Computed values

Crystal	Symmetry	System	Method	Remark	Result
α-Al2O3	R-3c	Ga on Al's site next to interstitial O, in its lowest form at each charge	DD-r2SCAN	the supercell may bias an open shell's anisotropy; not checked against measurements	∂E^f/∂ε_biax, (001) plane, tensile ε > 0, q = +1, E_F = VBM -270 meV/%; lowest slope of formation energy vs. tensile strain among defect orientations, uniaxial stress along [100], charge +1, Fermi level at the valence band maximum -146 meV/%; upper limit over orientations of the formation energy vs. tensile strain slope, uniaxial stress along [100], charge +1, Fermi energy at the valence band edge -67 meV/%
bixbyite indium oxide	Ia-3	complex of the F interstitial and Zn on the In site (F_{i}–Zn_{In}), energetically preferred configuration in each charge state	DFT (r2SCAN)	the supercell may bias an open shell's anisotropy; not checked against measurements	min. slope of formation energy vs. (001) biaxial tensile strain across orientational variants of the defect, q = -1, E_F = VBM -55 meV/%; largest (most positive) strain derivative of the formation energy among defect orientations, (001) biaxial tension, charge state -1, Fermi level at the valence band maximum -3 meV/%; lowest slope of formation energy vs. tensile strain among defect orientations, uniaxial stress along [110], charge -1, Fermi level at the valence band maximum -66 meV/%; upper limit over orientations of the formation energy vs. tensile strain slope, uniaxial stress along [110], charge -1, Fermi energy at the valence band edge 29 meV/%
rutile tin dioxide	P42/mnm	complex of N on the O site and In on the Sn site (N_{O}–In_{Sn}), energetically preferred configuration in each charge state	DFT (r2SCAN)	the pair may not be bound; the supercell may bias an open shell's anisotropy; not checked against measurements	∂E^f/∂ε_biax, (001) plane, tensile ε > 0, q = -1, E_F = VBM -117 meV/%; rate of change of formation energy with axial tensile strain, stress applied along [100] only, charge -1, electron chemical potential at the valence band maximum -24 meV/%
beta-gallium oxide	-	complex of the H interstitial and Fe on the Ga site (H_{i}–Fe_{Ga}), energetically preferred configuration in each charge state	DD-r2SCAN	the supercell may bias an open shell's anisotropy; not checked against measurements	strain derivative of the formation energy in charge state 0 under tensile biaxial strain in the (001) plane -143 meV/%; strain coefficient of the formation energy for uniaxial stress along [100], tension positive, charge state q = 0 -47 meV/%
zirconium silicate (ZrSiO4)	I41/amd	complex of Y on the Zr site and Y on the Zr site (Y_{Zr}–Y_{Zr}), energetically preferred configuration in each charge state	DD-r2SCAN	the supercell may bias an open shell's anisotropy; not checked against measurements	∂E^f/∂ε_biax, (001) plane, tensile ε > 0, q = -1, E_F = VBM -344 meV/%; lowest slope of formation energy vs. tensile strain among defect orientations, uniaxial stress along [100], charge -1, Fermi level at the valence band maximum -186 meV/%; upper limit over orientations of the formation energy vs. tensile strain slope, uniaxial stress along [100], charge -1, Fermi energy at the valence band edge -141 meV/%
baddeleyite (zirconia)	-	complex of Ta on the Zr site and Mg on the Zr site (Ta_{Zr}–Mg_{Zr}), energetically preferred configuration in each charge state	hybrid DFT (HSE06)	the supercell may bias an open shell's anisotropy; not checked against measurements	∂E^f/∂ε_biax, (001) plane, tensile ε > 0, q = -2, E_F = VBM -23 meV/%; rate of change of formation energy with axial tensile strain, stress applied along [100] only, charge -2, electron chemical potential at the valence band maximum -63 meV/%
Si2N2O	Cmc21	Al on Si's site next to B on Si's site, in its lowest form at each charge	hybrid DFT (HSE06)	the supercell may bias an open shell's anisotropy; not checked against measurements	∂E^f/∂ε_biax, (001) plane, tensile ε > 0, q = -1, E_F = VBM 21 meV/%; rate of change of formation energy with axial tensile strain, stress applied along [100] only, charge -1, electron chemical potential at the valence band maximum -12 meV/%
monoclinic HfO2	P21/c	F on O's site next to Y on Hf's site, in its lowest form at each charge	DD-r2SCAN	the supercell may bias an open shell's anisotropy; not checked against measurements	∂E^f/∂ε_biax, (001) plane, tensile ε > 0, q = +1, E_F = VBM -122 meV/%; rate of change of formation energy with axial tensile strain, stress applied along [100] only, charge +1, electron chemical potential at the valence band maximum -23 meV/%
quartz (silica)	P3221	complex of Mg on the Si site and C on the Si site (Mg_{Si}–C_{Si}), energetically preferred configuration in each charge state	hybrid DFT (HSE06)	the supercell may bias an open shell's anisotropy; not checked against measurements	∂E^f/∂ε_biax, (001) plane, tensile ε > 0, q = -1, E_F = VBM -83 meV/%; lowest slope of formation energy vs. tensile strain among defect orientations, uniaxial stress along [100], charge -1, Fermi level at the valence band maximum -57 meV/%; upper limit over orientations of the formation energy vs. tensile strain slope, uniaxial stress along [100], charge -1, Fermi energy at the valence band edge -17 meV/%